* tetragonal FeNaAs (P4/nmm), W$_\text{Na}$, 1 in every 8 substituted: TPSS (remark: doubtful: it includes the strain energy of another functional's geometry) substitution energy E$_{sub}$ 2.07 eV
* Sn4AsP3 (Pm-3m): PBE aggregate compressional wave velocity V$_P$ 4.511 km/s, polycrystalline transverse sound velocity 2.494 km/s, Debye characteristic temperature from elastic data 292.8 K